Simulation summary

When TaNb2W5 in Fmmm is calculated with r2SCAN, the a is 6.418 Å, the b is 6.423 Å, the length of lattice vector c is 12.87 Å, the mass density is 16.10 g/cm3 and the mean distance to the closest neighbouring atom is 2.777 Å.

When gadolinium aluminum hydride (GdAlH₆) in R3̄m (on the lattice of PrAlH6) is calculated with HSE06, the calculated electronic band gap is 2.75 eV.

When FeSi-type RuGe is calculated with HSE06 (remark: doubtful), the strong-absorption onset (α = 10 μm⁻¹) is 0.667 eV, the reflectivity R(λ = 589 nm) is 50.09 %, the refractive index at a wavelength of 589 nm is 4.825, the optical constant k at λ = 589 nm is 2.176, the refractive index at a wavelength of 193 nm is 2.732 and the optical constant k at λ = 193 nm is 2.686.

We ran PBEsol on yttrium gallium oxide (Y₃GaO₆) in R3 and found that its formation energy per atom is -3.13 eV/atom.

When silver copper chloride (AgCu₂Cl₄) in P4̄2m (at 1 GPa) is calculated with r2SCAN, the a is 5.170 Å, the length of lattice vector c is 5.909 Å, the mass density is 3.961 g/cm3 and the mean distance to the closest neighbouring atom is 2.309 Å.

We ran PBEsol+DMFT on Ru₃Co₄Sn₂ intermetallic in P3̄m1 (remark: not the ground state) and found that its largest local d moment surviving at long times in the paramagnet is 0.758 μB, its maximum equal-time d-shell moment is 1.613 μB and its ratio of the quasiparticle effective mass to the band mass is 1.806.

We ran r2SCAN on AgIn₅ intermetallic in P4/mmm and found that its V/N is 24.4 Å^3/atom.

When K₂Pb₂AsP in R3m is calculated with evGW0@r2SCAN, the calculated min. direct gap is 0.641 eV.

When MgCuZn2O4 in I-42m (at 4 GPa) is calculated with CHGNet 0.3.0 (machine-learned potential), the V/N is 11.8 Å^3/atom.

When Ga6AlP3As4 in Imm2 is calculated with PBEsol0, the calculated electronic band gap is 2.53 eV.

We ran r2SCAN+D4 on α-PbO2-type magnesium hydride (+0.8% uniaxial strain along [010]) and found that its calculated min. direct gap is 4.497 eV.

We ran PBEsol on calcium tantalum nitride (CaTaN₂) in I4₁/amd and found that its B_0 is 211 GPa.